Simulation summary

| Crystal | Space group | Case | Method | Average distance from Hf to its 7 nearest neighbors [Å] | Average distance from Zr to its 7 nearest neighbors [Å] |
|---|---|---|---|---|---|
| monoclinic ordered Hf0.5Zr0.5O2 | #6 | (1,1) superlattice | HSE | 2.157 | 2.165 |